Task: estimate the r²SCAN result for amorphous Ga-Zn mixed oxide with a molar Ga-to-Zn ratio of 1:1 (no defects) (remark: such values missed their lab check; a learned potential made the glass).
Answer: maximum mean magnitude of the ⁶⁷Zn nuclear quadrupole coupling constant C_Q over 8 quenched samples 23.5 MHz, 1σ of the mean absolute ⁶⁷Zn C_Q over 8 quenched samples 1.2 MHz, average magnitude of the ⁷¹Ga quadrupole coupling constant C_Q, mean of 8 quenched samples 15.8 MHz, mean size of the quadrupole coupling C_Q of ⁷¹Ga, lowest of 8 quenched samples 13.9 MHz, average magnitude of the ⁷¹Ga quadrupole coupling constant C_Q, maximum of 8 quenched samples 16.8 MHz and 1σ sample-to-sample spread in the mean absolute ⁷¹Ga quadrupolar coupling constant C_Q across 8 quenched samples 0.9 MHz